At the HSE06 level, the Zr(Al)–Ti(Al) center in wurtzite AlN (in its lowest form at each charge) (remark: not checked against measurements) shows a change in defect formation energy at -1.5% volumetric strain under hydrostatic deformation, charge state +1, Fermi level at the VBM of 250 meV, a change in defect formation energy at +1.5% volumetric strain under hydrostatic deformation, charge state +1, Fermi level at the VBM of -242 meV, a strain-induced shift in formation energy under -2% in-plane biaxial strain on (001), q = +1, EF = E_VBM of 564 meV, a strain-induced shift in formation energy under +2% in-plane biaxial strain on (001), q = +1, EF = E_VBM of -582 meV, a strain-induced shift in formation energy for the lowest-energy defect orientation, uniaxial stress along [100], -1% strain, q = +1, EF = E_VBM of 88 meV and a strain-induced shift in formation energy for the lowest-energy defect orientation, uniaxial stress along [100], +1% strain, q = +1, EF = E_VBM of -117 meV.
At the HSE06 level, an O atom (bonded to 2 Si at 1.69 to 1.73 Å and 1 Al at 1.92 Å; 5.0 Å from the defect's centre; 2.6 Å into the amorphous SiO2 from the interface) at an O vacancy (charge +2; 0.5 Å into the amorphous Al2O3 from the interface) in a stack of Al2O3 on SiO2 (both amorphous) (remark: one small model of the interface; includes a wider rearrangement of the stack) shows a ground-state O partial charge from intrinsic atomic orbitals of -0.86 e.
At the r2SCAN level, a vacancy of N next to interstitial H in beta-Si3N4 in P63/m (on the N site with 3 Si neighbours at a mean 1.73 Å, net spin 0 μB at charge +2 and 1 μB at charge +1) (remark: one charge is never the lowest (negative U)) shows a ΔQ in the one-dimensional configuration coordinate diagram (+2/+1) of 3.45 amu^½ Å and a largest single-atom relaxation between charge states +2 and +1 of 0.55 Å.
At the r2SCAN level, a Ce(Ti) center in cubic TiSrO3 (remark: this charge state isn't settled) shows a nearest-neighbour Ce–O distance, charge state +2 of 2.10 Å and an off-center displacement of Ce (charge state +2) of 0.21 Å.
According to rev-vdW-DF2, the reaction ZrCp2* → Zr(cyclo[CCHCHCHCH])(Cp)* + H* on Al-terminated D023-ZrAl3(110) (remark: this method puts whole depositions too far uphill; an adsorbate's ring lies on the surface, and has nearly left its metal) has a reaction energy with each species adsorbed separately of -0.34 eV.
According to r2SCAN+rVV10, the etch step *AlF2 + HF(g) → *AlF2-F + H (on 1 O), where F is shared with Al (HF splitting its H-F bond; once the site has reacted with 2 HF) on bare (1-102) surface of α-Al2O3 (1.22 nm² cell) (remark: the saddle covers only a later part of the step) has a zero-point correction to the activation barrier (from the start of the path) of 0.00 eV and a transition-state ZPVE relative to that of the separated reactants of 0.12 eV.
At the rev-vdW-DF2 level, O2 adsorbed on Ir(111) precovered with 1.9 hfac per nm² (1.61 nm² cell, hfac: hexafluoroacetylacetonate) (remark: this method missed its lab check on clean surfaces; the clean surface's cell may differ in width) shows a change in adsorbate binding energy from the clean surface (positive = weakened, negative = strengthened) of 0.21 eV.
According to LAK on r2SCAN geometries, a Ga atom (bonded to 4 O; 3.99 Å from the defect) at interstitial H (charge -1; as a hydroxyl; nearest metals Ga at 2.4 Å, In at 2.6 Å, Ga at 2.7 Å, Ga at 2.8 Å and Ga at 3.1 Å) in amorphous ternary oxide containing indium and gallium in a mole ratio of 1 to 2 (remark: such values missed their lab check; a learned potential made the glass; metals trap two of the electrons, and in HSE06 such forms are almost never as stable as charge +1; includes a lasting rearrangement of the glass) has a ⁷¹Ga quadrupolar coupling constant C_Q of 23.0 MHz.